Simulation summary

We ran r²SCAN on Cu2Ca3Sr (space group No. 38) and found that its net spin moment is 0.00 μ_B/atom.